DFT results

crystal & space group & case & measured & functional & remark & m_e* [m0] \\
\hline
α-rhombohedral B & - & uniaxially strained by +1.6% along [11-20], zero transverse strain & unstrained B (β-rhombohedral, R-3m): electron mass = 4.5 m_e & TASK & - & 0.53 \\
RbPbIBr2 & Cmc2_1, orthorhombic & - & - & DFT (r2SCAN) & - & 0.53 \\
monoclinic ZrO2 & P2_1/c, monoclinic & applied [010]–[100] shear of +4.5% & - & DFT (r2SCAN) & - & 1.77 \\
sulvanite Cu3VS4 & P-43m & - & - & MVS & - & 1.84 \\
Ba3SrNb2O9 & P-3m1 & - & - & DFT (r2SCAN) & doubtful: the result may have an error that comes from the set-up or the analysis & 0.93 \\
LiLuNiGe & F-43m & - & - & MS1 & - & 0.50 \\
KBaHgBi & F-43m & - & - & TM & - & 0.18 \\
Mg4STe3 & R3m, rhombohedral & - & - & DFT (PBEsol) & - & 0.22 \\